Calculated properties

- magnesium bromide (0001) (P-3m1)/indium(I) iodide (111) (Cmcm) heterostructure: r2SCAN+rVV10 with HSE06 band edges valence band lineup (MgBr2 measured from InI) -3.11 eV, conduction band lineup (MgBr2 measured from InI) 0.930 eV
- aluminum nitride (10-10) (P63mc)/Ca4P2O(110) (I4/mmm) heterostructure, coincidence cell 2: r2SCAN+rVV10 with HSE06 band edges valence band lineup (AlN measured from Ca4P2O) -2.44 eV, conduction band lineup (AlN measured from Ca4P2O) 1.17 eV
- strontium titanate (100) (Pm-3m)/aluminum arsenide (100) (F-43m) heterostructure, coincidence cell 2: r2SCAN+rVV10 with HSE06 band edges valence band lineup (SrTiO3 measured from AlAs) -2.86 eV, conduction band lineup (SrTiO3 measured from AlAs) -1.50 eV
- Fm-3m Li2S(110) on I4mm Pb2ZrTiO6(110) [perovskite (100)]: r2SCAN+rVV10 with HSE06 band edges valence band lineup (Li2S measured from Pb2ZrTiO6) 0.744 eV
- strontium oxide (100) (Fm-3m)/calcium oxide (100) (Fm-3m) heterostructure, coincidence cell 2: r2SCAN+rVV10 with HSE06 band edges valence band lineup (SrO measured from CaO) 0.313 eV, conduction band lineup (SrO measured from CaO) -0.224 eV
- calcium titanate (010) (Pnma)/K2HgO2(001) (I4/mmm) heterostructure: r2SCAN+rVV10 with HSE06 band edges valence band lineup (CaTiO3 measured from K2HgO2) 0.503 eV, conduction band lineup (CaTiO3 measured from K2HgO2) 1.14 eV
- strontium selenide (100) (Fm-3m)/Ca4As2O(001) (I4/mmm) heterostructure: r2SCAN+rVV10 with HSE06 band edges valence band lineup (SrSe measured from Ca4As2O) -1.17 eV, conduction band lineup (SrSe measured from Ca4As2O) -0.0926 eV
- Fm-3m Na2Se(111) on Fm-3m Mg2Sn(111): r2SCAN+rVV10 with HSE06 band edges valence band lineup (Na2Se measured from Mg2Sn) -2.91 eV, conduction band lineup (Na2Se measured from Mg2Sn) 0.000363 eV
- copper(I) chloride (100) (F-43m)/Bi2TeO6(010) (Cmce) heterostructure: r2SCAN+rVV10 with HSE06 band edges valence band lineup (CuCl measured from Bi2TeO6) 1.48 eV, conduction band lineup (CuCl measured from Bi2TeO6) 0.880 eV
- Fm-3m NaF(100) on P63mc GaN(10-10): r2SCAN+rVV10 with HSE06 band edges valence band lineup (NaF measured from GaN) -4.45 eV, conduction band lineup (NaF measured from GaN) 1.18 eV
- tantalum borate (110) (I41/amd)/titanium dioxide (101) (P42/mnm) heterostructure: r2SCAN+rVV10 with HSE06 band edges valence band lineup (TaBO4 measured from TiO2) -0.419 eV, conduction band lineup (TaBO4 measured from TiO2) 1.50 eV
- potassium fluoride (100) (Fm-3m)/potassium trisulfide (110) (Cmc21) heterostructure, coincidence cell 2: r2SCAN+rVV10 with HSE06 band edges valence band lineup (KF measured from K2S3) -3.52 eV, conduction band lineup (KF measured from K2S3) 2.51 eV